Calculated properties

We ran DFT-LDA on ZnMgSe₂ (P3m1, no. 156) and found that its volume is 23.5 Å3/atom. We ran r²SCAN on In₃La (Pm3̄m, no. 221) and found that its volume is 27.1 Å3/atom. When CoFeB₂ (Amm2, no. 38) is calculated with PET-OMat-S (machine-learned potential), the volume is 7.9 Å3/atom. When Pb₂SrBaO₆ (P4/mmm, no. 123) is calculated with MACE-MPA-0 (machine-learned potential), the volume is 16.1 Å3/atom. We ran MEAM (force field) on CoFe2 (Fmmm) (-2% biaxial strain in the (001) plane) and found that its volume is 11.2 Å3/atom. When NiScMg₂ (P6₃cm, no. 185) is calculated with GGA-PBE, the volume is 18.6 Å3/atom. We ran GGA-PBE on Si₄GeC₃ (P4̄3m, no. 215) (uniaxial strain ε = +2% along [111]) and found that its volume is 13.0 Å3/atom. We ran GGA-PBE on GaInCu₂Se₄ (I4̄2m, no. 121) (uniaxial strain ε = +1.5% along [001]) and found that its volume is 24.2 Å3/atom.